First-principles data

fluorinated bixbyite In2O3(111), with 3.4 bridging F per nm², surface O atom (bonded to 3 In; 0.6 Å below the surface's top heavy atom; one of 9 alike) by r2SCAN+rVV10 → smallest bond length d(O–In) 2.11 angstrom, distance from O to its farthest bonded In neighbor 2.15 angstrom